Task: estimate the r2SCAN-D4/SMD//B3LYP-D4 result for Al–O bond cleavage in the aluminum silicate cluster model Al(OH)₂(H₂O)–OSi(OH)₃ by HF with H₃O⁺ in aqueous solution (explicit solvation by 3 extra waters, 1 molar etchant in preassociated form, bond from metal to entering group formed first) (remark: this method missed its lab check; the metal has fewer neighbors than in many solids, so may react far more easily than its film; the metal may hold too few waters; ωB97M-V's barriers on metals are below measured ones; forms with a further bridge, which can be much lower, were left out).
Answer: largest free energy barrier at 25 °C measured from the reactants or any preceding minimum 61.3 kJ mol⁻¹ and log₁₀(k_TST/s⁻¹) per bond (25 °C, [preassociated etchant] = 1 M) 2.0

Task: estimate the r2SCAN-D4/SMD//B3LYP-D4 result for NH₄⁺-assisted Ti–O cleavage by aqueous HF₂⁻ in the Ti(OH)₃-OTi(OH)₃ model of TiO₂ (+3 explicit H2O, 1 M etchant in already associated form, alternative to the lowest route found, entering ligand binds the metal first) (remark: this method missed its lab check; the metal has fewer neighbors than in many solids, so may react far more easily than its film; the metal may hold too few waters; ωB97M-V's barriers on metals are below measured ones; forms with a further bridge, which can be much lower, were left out).
Answer: largest free energy barrier at 25 °C measured from the reactants or any preceding minimum 57.9 kJ mol⁻¹

Q: What does ωB97M-V/SMD//B3LYP-D4 give for H₃PO₄-mediated Si–O bond scission in the SiO₂ model cluster Si(OSiH₃)(OH)₂-OSiH₃ in water (with 1 more explicit water and 1 M etchant, adduct-forming associative path) (remark: this method missed its lab check)?
A: The largest free energy barrier at 25 °C measured from the reactants or any preceding minimum is 82.0 kJ mol⁻¹, the log10 k (Eyring, per bond, k in s⁻¹, 25 °C, 1 M etchant) is -1.6 and the base-10 logarithm of the second-order rate constant per bond in L/(mol·s) from the Eyring equation at 25 °C and infinite dilution is -1.6.

Q: What does r2SCAN-D4/SMD//B3LYP-D4 give for the aqueous cleavage of the Si-H bond of Si(SiH3)3-H (a cluster model of silicon) by HF (2 further explicit waters, etchant at 1 mol/L, associative path) (remark: this method missed its lab check)?
A: The largest free energy barrier at 25 °C measured from the reactants or any preceding minimum is 113.3 kJ mol⁻¹ and the log10 k (Eyring, per bond, k in s⁻¹, 25 °C, 1 M etchant) is -7.1.

Task: estimate the DLPNO-CCSD(T)/CBS//B3LYP-D4 plus ωB97M-V/SMD solvation result for the aqueous oxidation of the Si-H bond of SiH2(CH3)-H (a cluster model of hydrogen-rich SiC or SiCO) by H2O2 (extra explicit H2O: 3, etchant: 1 mol/L, mechanism: one-step oxidation) (remark: this method missed its lab check).
Answer: largest free energy barrier at 25 °C measured from the reactants or any preceding minimum 147.5 kJ mol⁻¹ and log10 k (Eyring, per bond, k in s⁻¹, 25 °C, 1 M etchant) -13.0

Task: estimate the PBE0-D3(BJ)/SMD//B3LYP-D4 result for the aqueous reaction Si(OH)₃-NHSiH₃ + HF₂⁻ (Si–N scission, SiN_x cluster model) (2 added explicit waters, c(etchant) = 1 mol/L, along the associative path) (remark: this method missed its lab check; ωB97M-V's Si-N barriers are far below those from measured etch rates).
Answer: largest free energy barrier at 25 °C measured from the reactants or any preceding minimum 49.7 kJ mol⁻¹ and log10 k (Eyring, per bond, k in s⁻¹, 25 °C, 1 M etchant) 4.1

Task: estimate the LC-ωPBE-D3(BJ)/SMD//B3LYP-D4 result for aqueous Si–Si bond cleavage in SiHF₂-SiH₃ (a cluster model of silicon) by H2O with the assistance of H₃PO₄ (3 added explicit waters, c(etchant) = 1 mol/L, along the associative path) (remark: this method missed its lab check).
Answer: largest free energy barrier at 25 °C measured from the reactants or any preceding minimum 110.9 kJ mol⁻¹ and log10 k (Eyring, per bond, k in s⁻¹, 25 °C, 1 M etchant) -6.6

Task: estimate the r2SCAN-D4/SMD//B3LYP-D4 result for aqueous Hf-O scission with F⁻ as the etching species (Hf(OH)₃-OHf(OH)₃ cluster for HfO₂) (2 additional explicit waters, etchant concentration 1 mol L⁻¹, via initial coordination of the entering ligand to the metal, not the lowest route located) (remark: this method missed its lab check; the metal has fewer neighbors than in many solids, so may react far more easily than its film; the metal may hold too few waters; ωB97M-V's barriers on metals are below measured ones; forms with a further bridge, which can be much lower, were left out).
Answer: largest free energy barrier at 25 °C measured from the reactants or any preceding minimum 48.8 kJ mol⁻¹

Task: estimate the r2SCAN-D4/SMD//B3LYP-D4 result for Si(OH)F₂-CH₂SiH₃ Si-C bond oxidation by aqueous H₂SO₅, cluster model of SiC or SiCO (3 extra explicit H2O, preassociated etchant at 1 mol/L, multistep oxidation) (remark: this method missed its lab check).
Answer: largest free energy barrier at 25 °C measured from the reactants or any preceding minimum 87.3 kJ mol⁻¹ and log₁₀(k_TST/s⁻¹) per bond (25 °C, [preassociated etchant] = 1 M) -2.5

Task: estimate the r2SCAN-D4/SMD//B3LYP-D4 result for the aqueous cleavage of the Si-N bond of Si(OPO(OH)2)(OH)2-NHSiH3 (a cluster model of nitride in phosphoric acid) by OH⁻ with N(CH3)4⁺ (3 further explicit waters, etchant at 1 mol/L, its parts already together, associative path) (remark: this method missed its lab check; ωB97M-V's Si-N barriers are far below those from measured etch rates).
Answer: largest free energy barrier at 25 °C measured from the reactants or any preceding minimum 60.0 kJ mol⁻¹ and log₁₀(k_TST/s⁻¹) per bond (25 °C, [preassociated etchant] = 1 M) 2.3

Task: estimate the r2SCAN-D4/SMD//B3LYP-D4 result for OH⁻-induced Si–N bond scission at the SiF₂-NH unit of the silicon nitride model ring SiF₂NH(SiH₂NH)₃ in water (associative pathway, second alternative to the lowest one located, 3 additional explicit waters, etchant concentration 1 mol/L) (remark: this method missed its lab check; ωB97M-V's Si-N barriers are far below those from measured etch rates).
Answer: largest free energy barrier at 25 °C measured from the reactants or any preceding minimum 54.6 kJ mol⁻¹

Q: What does PBE0-D3(BJ)/SMD//B3LYP-D4 give for the aqueous cleavage of the Si-H bond of Si(SiH3)(OH)2-H (a cluster model of silicon) by HF2⁻ with NH4⁺ (3 further explicit waters, etchant at 1 mol/L, its parts already together, associative path) (remark: this method missed its lab check)?
A: The largest free energy barrier at 25 °C measured from the reactants or any preceding minimum is 55.4 kJ mol⁻¹ and the log₁₀(k_TST/s⁻¹) per bond (25 °C, [preassociated etchant] = 1 M) is 3.1.

Q: What does ωB97M-V/C-PCM//B3LYP-D4 give for the aqueous cleavage of the Si-O bond of Si(OH)2F-OSiH3 (a cluster model of SiO2) by H3PO4 (1 further explicit water, etchant at 1 mol/L, associative path) (remark: this method missed its lab check)?
A: The largest free energy barrier at 25 °C measured from the reactants or any preceding minimum is 60.8 kJ mol⁻¹ and the log10 k (Eyring, per bond, k in s⁻¹, 25 °C, 1 M etchant) is 2.1.

Q: What does ωB97M-V/SMD//B3LYP-D4 give for the wet-etch step in which aqueous OH⁻ breaks the Ge-O bond of the GeO₂ cluster model Ge(OH)₃-OGe(OH)₃ (6 added explicit waters, c(etchant) = 1 mol/L, along the associative path) (remark: this method missed its lab check)?
A: The largest free energy barrier at 25 °C measured from the reactants or any preceding minimum is 23.2 kJ mol⁻¹ and the log10 k (Eyring, per bond, k in s⁻¹, 25 °C, 1 M etchant) is 8.7.

Task: estimate the r2SCAN-D4/SMD//B3LYP-D4 result for water-induced rupture of the Si–Si bond in the model SiGe cluster SiF₃-Si(GeH₃)₃ in aqueous medium (extra explicit H2O: 3, medium: pure water, path: associative, not the lowest found) (remark: this method missed its lab check).
Answer: largest free energy barrier at 25 °C measured from the reactants or any preceding minimum 71.1 kJ mol⁻¹

Task: estimate the LC-ωPBE-D3(BJ)/SMD//B3LYP-D4 result for the reaction of HCl with Ge(OH)F₂–OSiH₃ (model compound for oxidized SiGe) that cleaves the Ge–O linkage in aqueous solution (associative route in 1 M pre-associated etchant with 3 extra explicit solvent waters) (remark: this method missed its lab check; another path, with a much lower barrier, may be taken instead).
Answer: largest free energy barrier at 25 °C measured from the reactants or any preceding minimum 34.3 kJ mol⁻¹ and log₁₀(k_TST/s⁻¹) per bond (25 °C, [preassociated etchant] = 1 M) 6.8

Task: estimate the LC-ωPBE-D3(BJ)/SMD//B3LYP-D4 result for the aqueous reaction Si(NHSiH₃)(NH₂)₂-NHSiH₃ + H₂F₃⁻ (Si–N scission, SiN_x cluster model) (3 added explicit waters, c(etchant) = 1 mol/L, along the associative path) (remark: this method missed its lab check; probably overstates the barrier, as another protonated group would leave first; ωB97M-V's Si-N barriers are far below those from measured etch rates).
Answer: largest free energy barrier at 25 °C measured from the reactants or any preceding minimum 42.3 kJ mol⁻¹ and log10 k (Eyring, per bond, k in s⁻¹, 25 °C, 1 M etchant) 5.4

Q: What does r2SCAN-D4/SMD//B3LYP-D4 give for the aqueous cleavage of the In-As bond of In(OH)2(H2O)-AsH2 (a cluster model of InAs) by HF (2 further explicit waters, etchant at 1 mol/L, an alternative to the lowest path found, a path on which the metal first binds the new group) (remark: this method missed its lab check; rough, as a constrained structure stands in for a saddle; the metal has fewer neighbors than in many solids, so may react far more easily than its film; the metal may hold too few waters; ωB97M-V's barriers on metals are below measured ones)?
A: The largest free energy barrier at 25 °C measured from the reactants or any preceding minimum is 94.3 kJ mol⁻¹.

Task: estimate the ωB97M-V/C-PCM//B3LYP-D4 result for the oxidative attack of H₂O₂ together with HF on the Si–Si bond of the silicon model cluster SiH(OH)₂-SiH₃ in water (3 extra explicit H2O, preassociated etchant at 1 mol/L, multistep oxidation) (remark: this method missed its lab check).
Answer: largest free energy barrier at 25 °C measured from the reactants or any preceding minimum 93.6 kJ mol⁻¹ and log₁₀(k_TST/s⁻¹) per bond (25 °C, [preassociated etchant] = 1 M) -3.6

Task: estimate the ωB97M-V/SMD//B3LYP-D4 result for Ge(OH)₃-SiH₃ Ge-Si bond oxidation by peracetic acid (PAA) with HF in water, cluster model of SiGe (3 extra explicit H2O, preassociated etchant at 1 mol/L, multistep oxidation) (remark: this method missed its lab check; ωB97M-V's barriers for Ge and SiGe are far above those from measured etch rates).
Answer: Gibbs energy of activation at 25 °C taken as the largest increase from the reactants or any preceding minimum on or off the reaction path 75.4 kJ mol⁻¹ and log₁₀(k_TST/s⁻¹) per bond (25 °C, [preassociated etchant] = 1 M) -0.4

Task: estimate the PBE0-D3(BJ)/SMD//B3LYP-D4 result for the aqueous cleavage of the W-O bond of WO2(OH)-OWO2OH (a cluster model of WO3) by water (1 further explicit water, in pure water, hydrolysis) (remark: this method missed its lab check; the metal has fewer neighbors than in many solids, so may react far more easily than its film; the metal may hold too few waters; ωB97M-V's barriers on metals are below measured ones; forms with a further bridge, which can be much lower, were left out).
Answer: largest free energy barrier at 25 °C measured from the reactants or any preceding minimum 32.2 kJ mol⁻¹ and log10(k_Eyring/s⁻¹) per bond at 25 °C in pure water 7.2

Q: What does ωB97M-V/C-PCM//B3LYP-D4 give for the neutral hydrolysis of the Si–H bond of SiGe in aqueous media (cluster model: SiH(GeH₃)(OH)–H) (extra explicit H2O: 3, medium: pure water, mechanism: direct with no adduct, not the lowest path found) (remark: this method missed its lab check)?
A: The largest free energy barrier at 25 °C measured from the reactants or any preceding minimum is 118.0 kJ mol⁻¹.

Task: estimate the DLPNO-CCSD(T)/CBS//B3LYP-D4 plus ωB97M-V/SMD solvation result for aqueous-phase Si–N bond breaking by H₃PO₄ in silicon nitride modeled by the Si(NH₂)₂(OH)-NHSiH₃ cluster (no additional explicit waters, 1 M etchant, associative pathway) (remark: this method missed its lab check; probably overstates the barrier, as another protonated group would leave first; ωB97M-V's Si-N barriers are far below those from measured etch rates).
Answer: largest free energy barrier at 25 °C measured from the reactants or any preceding minimum 45.6 kJ mol⁻¹ and log10 k (Eyring, per bond, k in s⁻¹, 25 °C, 1 M etchant) 4.8

Task: estimate the LC-ωPBE-D3(BJ)/SMD//B3LYP-D4 result for silicon nitride Si-N scission by HF₂⁻ with NH₄⁺ (aqueous, cluster model Si(NH₂)(OH)₂-N(SiH₃)₂) (associative route in 1 M pre-associated etchant with 3 extra explicit solvent waters) (remark: this method missed its lab check; probably overstates the barrier, as another protonated group would leave first; ωB97M-V's Si-N barriers are far below those from measured etch rates).
Answer: largest free energy barrier at 25 °C measured from the reactants or any preceding minimum 39.4 kJ mol⁻¹ and log₁₀(k_TST/s⁻¹) per bond (25 °C, [preassociated etchant] = 1 M) 5.9

Task: estimate the ωB97M-V/C-PCM//B3LYP-D4 result for breaking of the silicon-oxygen (Si-O) bond of Si(C₆H₅)(OH)₂-OSiH₃, a cluster model of a low-k film or a silane monolayer, by H₃PO₄ in water (3 additional explicit water molecules, 1 M etchant, associative pathway, not the lowest path found) (remark: this method missed its lab check).
Answer: largest free energy barrier at 25 °C measured from the reactants or any preceding minimum 84.0 kJ mol⁻¹

Task: estimate the DLPNO-CCSD(T)/CBS//B3LYP-D4 plus ωB97M-V/SMD solvation result for the aqueous cleavage of the Si-O bond of Si(CH3)2F-OSiH3 (a cluster model of a low-k organosilicate) by water (3 further explicit waters, in pure water, associative path) (remark: this method missed its lab check).
Answer: largest free energy barrier at 25 °C measured from the reactants or any preceding minimum 105.1 kJ mol⁻¹ and log10(k_Eyring/s⁻¹) per bond at 25 °C in pure water -5.6

Q: What does r2SCAN-D4/SMD//B3LYP-D4 give for the aqueous cleavage of the Si-Cl bond of Si(OSiH3)3-Cl (a cluster model of SiO2 with leftover Cl) by F⁻ (3 further explicit waters, etchant at 1 mol/L, associative path) (remark: this method missed its lab check)?
A: The largest free energy barrier at 25 °C measured from the reactants or any preceding minimum is 35.7 kJ mol⁻¹ and the log10 k (Eyring, per bond, k in s⁻¹, 25 °C, 1 M etchant) is 6.5.

Q: What does LC-ωPBE-D3(BJ)/SMD//B3LYP-D4 give for the splitting of the Zr–N bond of ZrF₃-NH₂ (a molecular model of the oxidised surface of zirconium nitride) on reaction with HF in water (3 additional explicit water molecules, 1 M etchant, pathway in which the metal first binds the incoming group) (remark: this method missed its lab check; the metal has fewer neighbors than in many solids, so may react far more easily than its film; the metal may hold too few waters; ωB97M-V's barriers on metals are below measured ones)?
A: The largest free energy barrier at 25 °C measured from the reactants or any preceding minimum is 46.3 kJ mol⁻¹ and the log10 k (Eyring, per bond, k in s⁻¹, 25 °C, 1 M etchant) is 4.7.

Q: What does PBE0-D3(BJ)/SMD//B3LYP-D4 give for aqueous Si-C hydrolysis of low-k OSG (cluster model Si(OH)₃-CH₃) (direct path (no adduct), 1 extra explicit water, pure water) (remark: this method missed its lab check)?
A: The largest free energy barrier at 25 °C measured from the reactants or any preceding minimum is 199.2 kJ mol⁻¹ and the log10(k_Eyring/s⁻¹) per bond at 25 °C in pure water is -22.1.

Q: What does LC-ωPBE-D3(BJ)/SMD//B3LYP-D4 give for the aqueous cleavage of the Si-O bond of Si(OH)2-O in the ring Si(OH)2O(SiH2O)2 (a cluster model of strained SiO2) by water (helped by NH3) (3 further explicit waters, etchant at 1 mol/L, associative path) (remark: this method missed its lab check)?
A: The largest free energy barrier at 25 °C measured from the reactants or any preceding minimum is 50.3 kJ mol⁻¹ and the log10 k (Eyring, per bond, k in s⁻¹, 25 °C, 1 M etchant) is 4.0.

Task: estimate the ωB97M-V/SMD//B3LYP-D4 result for silicon nitride Si-N scission by OH⁻ with N(CH₃)₄⁺ (aqueous, cluster model Si(NHSiH₃)₂(NH₂)-NHSiH₃) (associative route in 1 M pre-associated etchant with 3 extra explicit solvent waters) (remark: this method missed its lab check; ωB97M-V's Si-N barriers are far below those from measured etch rates).
Answer: largest free energy barrier at 25 °C measured from the reactants or any preceding minimum 45.0 kJ mol⁻¹ and log₁₀(k_TST/s⁻¹) per bond (25 °C, [preassociated etchant] = 1 M) 4.9

Task: estimate the r2SCAN-D4/SMD//B3LYP-D4 result for Si–As bond breaking in the As-doped Si model cluster SiF₃–AsH₂ by OH⁻ in water (3 added explicit waters, c(etchant) = 1 mol/L, along the associative path) (remark: this method missed its lab check).
Answer: largest free energy barrier at 25 °C measured from the reactants or any preceding minimum 39.3 kJ mol⁻¹ and log10 k (Eyring, per bond, k in s⁻¹, 25 °C, 1 M etchant) 5.9